DFT results

Compound, Symmetry, Theory, Result
intermetallic YMg₂Pd₄In, R3̄m, r²SCAN, mean Bader basin volume (Y) 14.1 Å³; mean Bader basin volume (Mg) 5.9 Å³; mean Bader basin volume (Pd) 24.4 Å³; mean Bader basin volume (In) 17.8 Å³
FeGd₂O₇Sb, Imma, r2SCAN+U, "electrons per atom (filled shells, Gd 5d) 1.1; band centre from the valence band top (filled shells, Gd 5d) -3.46 eV; electrons per atom (filled shells, Gd 4f) 7.1; band centre from the valence band top (filled shells, Gd 4f) -3.23 eV; electrons per atom (filled shells, Fe 3d) 5.6; band centre from the valence band top (filled shells, Fe 3d) -5.76 eV"
C₆H₂N₃O₇Tl, P2₁/c, HSE06, calculated band gap 2.8 eV
C₁₀H₁₂O₄, P1̄, r2SCAN+rVV10, energy above hull 228 meV/atom; cohesive energy 4.80 eV/atom; density 1.42 g/cm³
intermetallic La₂Mg₄RuAg, Amm2, r²SCAN, width of hyperbolic range 0.00 eV; mean interband ε2 from 800 to 2500 nm 37
BaLaAg₂Sb₂ (barium lanthanum silver antimonide), P3̄m1, r2SCAN+rVV10, plasma frequency 2.39 eV; rms Fermi velocity 3.58 ×10⁵ m/s; resistivity times mean free path 33.2 ×10⁻¹⁶ Ω m²; lowest plasma frequency 0.86 eV; highest plasma frequency 2.87 eV; resistivity times mean free path along best axis 23.6 ×10⁻¹⁶ Ω m²
Br₂ClRu, Amm2, r2SCAN+rVV10, magnetisation 0.042 T; spin polarisation at Fermi level -60 %
C11H18O4, P-1, r2SCAN+rVV10, formation energy -0.4 eV per atom